Computed values

* Mg5S4Te (I4/m): PET-OMAD-S (machine-learned potential) elastic tensor component C44 42.55 GPa, highest phonon frequency at q = 0 for the cell used in the calculation 337.8 cm^-1, Hill-averaged Poisson ratio 0.223, polycrystalline longitudinal sound velocity 6.149 km s⁻¹, polycrystalline shear wave velocity 3.672 km s⁻¹, elastic-constant Debye temperature TD 452.7 K
* Ti4Al3 (P63/m): EAM (force field) elastic tensor component C44 18.53 GPa, Hill-averaged Poisson ratio 0.355, polycrystalline longitudinal sound velocity 5.484 km s⁻¹, polycrystalline shear wave velocity 2.601 km s⁻¹, elastic-constant Debye temperature TD 335.1 K